Computed values

According to PBE, CuKTe2Zn (I-4m2) has a volumetric mass density of 5.01 g/cm^3, an E_hull (compound itself excluded from the hull) of 36 meV per atom and a cohesive energy of 2.59 eV/atom. In the lab, CuKTe2Zn (tetragonal, I4/mmm) shows a density of 5.172 g/cm³ (X-ray density).
At the r²SCAN+rVV10 level, Ga3Sr (Cmcm) shows a volumetric mass density of 5.56 g/cm^3, an E_hull (compound itself excluded from the hull) of 0 meV per atom, a cohesive energy of 3.29 eV/atom and a DOS at EF of 0.28 per eV per atom.